DFT results

| Compound | Case | Functional | Li–Cu bond length at the defect (64-site supercell, single k-point) [angstrom] |
|---|---|---|---|
| zinc-blende gallium arsenide | defect pair of a Li interstitial and Cu replacing Ga, trigonal C_3v center, charge q = -1 | RPBE at r2SCAN's lattice | 2.405 |